First-principles data

N on O's site in amorphous InGaZnO4, at an O site originally bonded to Zn at 1.92 Å, Zn at 1.95 Å, In at 2.09 Å, Zn at 2.22 Å; HISS (remark: a learned potential made the glass; not checked against measurements, and a related check on crystals missed; a single hole may be bound too weakly; one site in one model); effective U parameter (correlation energy): 0.66 eV